Computed values

## orthorhombic BaMgF₄(010)/hexagonal WS₂(0001) stack
r²SCAN+rVV10 with HSE06 band edges results
E_v(film) - E_v(substrate): -4.78 eV
E_c(film) - E_c(substrate): 3.18 eV

## cubic ZnSe(100)/tetragonal ZnSnP₂(100) stack, lattice match 2
HSE06 hybrid DFT results
remark: not checked against measurements
E_v(film) - E_v(substrate): -0.21 eV
E_c(film) - E_c(substrate): 0.41 eV

## α-BiNbO₄(010)/SiO₂(101) [P4₁2₁2] stack
r²SCAN+rVV10 with HSE06 band edges results
E_v(film) - E_v(substrate): 2.22 eV
E_c(film) - E_c(substrate): -1.20 eV

## P63/mmc BaNiO3(10-10) on P3121 Te(10-10)
r²SCAN+rVV10 with HSE06 band edges results
E_v(film) - E_v(substrate): -1.61 eV
E_c(film) - E_c(substrate): 1.18 eV

## orthorhombic Si₂N₂O(110)/loellingite FeAs₂(010) stack
r²SCAN+rVV10 with HSE06 band edges results
E_v(film) - E_v(substrate): -1.87 eV
E_c(film) - E_c(substrate): 3.46 eV

## tetragonal ZrO₂(101)/orthorhombic AgCu₂PS₄(010) stack
r²SCAN+rVV10 with HSE06 band edges results
E_v(film) - E_v(substrate): -2.53 eV
E_c(film) - E_c(substrate): 0.67 eV

## cubic KMgF₃(100)/chalcopyrite MgGeP₂(001) stack
r²SCAN+rVV10 with HSE06 band edges results
E_v(film) - E_v(substrate): -5.14 eV
E_c(film) - E_c(substrate): 2.57 eV

## X₁-La₂SiO₅(010)/tetragonal CdZnTe₂(100) [zincblende (110)] stack
r²SCAN+rVV10 with HSE06 band edges results
E_v(film) - E_v(substrate): -3.06 eV
E_c(film) - E_c(substrate): 1.66 eV

## tetragonal MgF₂(100)/C-type Gd₂O₃(110) stack
r²SCAN+rVV10 with HSE06 band edges results
remark: 4f levels left out
E_v(film) - E_v(substrate): -3.67 eV
E_c(film) - E_c(substrate): 0.57 eV

## trigonal BaSb₂O₆(11-20)/cubic LiI(100) stack
r²SCAN+rVV10 with HSE06 band edges results
E_v(film) - E_v(substrate): -3.10 eV
E_c(film) - E_c(substrate): -3.20 eV

## Cm InGa3N4(010) [wurtzite (11-20)] on Pm-3m PbTiO3(100)
r²SCAN+rVV10 with HSE06 band edges results
E_v(film) - E_v(substrate): 0.38 eV
E_c(film) - E_c(substrate): -0.14 eV

## hexagonal ZnO(11-20)/cubic AlP(110) stack
r²SCAN+rVV10 with HSE06 band edges results
E_v(film) - E_v(substrate): -1.44 eV
E_c(film) - E_c(substrate): -1.19 eV

## I-42d MgSiAs2(001) on P-4m2 AlInP2(001) [zincblende (100)], fit 3
HSE06 hybrid DFT results
remark: not checked against measurements
E_v(film) - E_v(substrate): 0.40 eV
E_c(film) - E_c(substrate): -0.03 eV

## wurtz-stannite Cu₂HgSiSe₄(110)/tetragonal ZrO₂(101) stack
r²SCAN+rVV10 with HSE06 band edges results
E_v(film) - E_v(substrate): 2.90 eV
E_c(film) - E_c(substrate): -1.75 eV

## tetragonal HfO₂(100)/zircon-type HfSiO₄(101) stack
r²SCAN+rVV10 with HSE06 band edges results
E_v(film) - E_v(substrate): 0.34 eV
E_c(film) - E_c(substrate): -0.65 eV

## cubic BaZrO₃(110)/monoclinic PbTi₃O₇(100) stack
r²SCAN+rVV10 with HSE06 band edges results
E_v(film) - E_v(substrate): -0.98 eV
E_c(film) - E_c(substrate): 0.41 eV

## F-43m AlSb(110) on Cmc21 K2Se3(100)
r²SCAN+rVV10 with HSE06 band edges results
E_v(film) - E_v(substrate): 1.40 eV
E_c(film) - E_c(substrate): 1.47 eV

## cubic CuI(100)/zinc-blende ZnTe(100) stack, lattice match 2
r²SCAN+rVV10 with HSE06 band edges results
remark: not checked against measurements
E_v(film) - E_v(substrate): 0.31 eV
E_c(film) - E_c(substrate): 0.83 eV

## tetragonal InGaAs₂(100) [zincblende (110)]/cubic CdSe(110) stack
HSE06 hybrid DFT results
remark: not checked against measurements
E_v(film) - E_v(substrate): 0.91 eV
E_c(film) - E_c(substrate): 0.11 eV

## tetragonal Ga₂AsP(100) [zincblende (110)]/SiO₂(100) [P4₁2₁2] stack
r²SCAN+rVV10 with HSE06 band edges results
E_v(film) - E_v(substrate): 3.26 eV
E_c(film) - E_c(substrate): -2.53 eV

## I-42d AgInSe2(110) on Cmcm DyCl3(010)
r²SCAN+rVV10 with HSE06 band edges results
remark: 4f levels left out
E_v(film) - E_v(substrate): 2.59 eV
E_c(film) - E_c(substrate): -1.31 eV

## F-43m ZnSe(110) on P-4m2 InGaP2(100) [zincblende (110)]
r²SCAN+rVV10 with HSE06 band edges results
remark: not checked against measurements
E_v(film) - E_v(substrate): -0.56 eV
E_c(film) - E_c(substrate): 0.00 eV

## pyroxene-type BiGaO₃(010)/hexagonal K₃P(10-10) stack
r²SCAN+rVV10 with HSE06 band edges results
E_v(film) - E_v(substrate): -2.46 eV
E_c(film) - E_c(substrate): -0.39 eV

## I4/mmm La2O2Te(103) on Cmc21 BaZnF4(010)
r²SCAN+rVV10 with HSE06 band edges results
E_v(film) - E_v(substrate): 5.37 eV
E_c(film) - E_c(substrate): 0.82 eV

## tetragonal CuAlSe₂(110)/cubic AlAs(110) stack
HSE06 hybrid DFT results
E_v(film) - E_v(substrate): -0.21 eV

## tetragonal Sr₄P₂O(001)/rock-salt MgO(100) stack
r²SCAN+rVV10 with HSE06 band edges results
E_v(film) - E_v(substrate): 2.77 eV
E_c(film) - E_c(substrate): -2.02 eV

## cubic Si(111)/rhombohedral RbTmO₂(10-14) stack
r²SCAN+rVV10 with HSE06 band edges results
remark: 4f levels left out
E_v(film) - E_v(substrate): 2.29 eV
E_c(film) - E_c(substrate): -1.71 eV

## P63/mmc Sc2O2S(0001) on Pnma LaYO3(110)
r²SCAN+rVV10 with HSE06 band edges results
E_v(film) - E_v(substrate): 1.43 eV
E_c(film) - E_c(substrate): -1.68 eV

## orthorhombic Au₂O₃(010)/orthorhombic Ta₃N₅(001) stack
r²SCAN+rVV10 with HSE06 band edges results
E_v(film) - E_v(substrate): -1.02 eV
E_c(film) - E_c(substrate): -0.75 eV

## Cmc21 Bi2SiO5(100) on P-4m2 AlGaAs2(112) [zincblende (110)]
r²SCAN+rVV10 with HSE06 band edges results
E_v(film) - E_v(substrate): -2.50 eV

## F-43m AlP(110) on Pnma GdAlO3(001)
r²SCAN+rVV10 with HSE06 band edges results
remark: 4f levels left out
E_v(film) - E_v(substrate): 3.17 eV
E_c(film) - E_c(substrate): -1.40 eV

## orthorhombic Ba₂PdF₆(100)/tetragonal Ba₂SnO₄(001) stack
r²SCAN+rVV10 with HSE06 band edges results
E_v(film) - E_v(substrate): -0.28 eV
E_c(film) - E_c(substrate): -0.68 eV